Task: estimate the rev-vdW-DF2 result for ordered GaTe0.5Se0.5 (P3m1).
Answer: lowest optical phonon at the zone centre (negative if imaginary) 22.49 cm⁻¹

Task: estimate the PET-OMat-S (machine-learned potential) result for TiHfCuAs3 (Pmm2).
Answer: lowest optical phonon at the zone centre (negative if imaginary) 65.20 cm⁻¹

Q: What does PBE give for wurtzite silicon carbide (+1.5% biaxial strain in the (0001) plane, other dimensions held)?
A: The lowest optical phonon at the zone centre (negative if imaginary) is 255.9 cm⁻¹.

Q: What does LDA give for ordered GaP0.5Sb0.5 (P3m1) (on the lattice of In2PSb)?
A: The lowest optical phonon at the zone centre (negative if imaginary) is 62.04 cm⁻¹.